DFT-r2SCAN predicts that TiTa8V (R-3m) (remark: the magnetic order is undecided) has a total magnetic moment per atom of 0.05 μB/atom.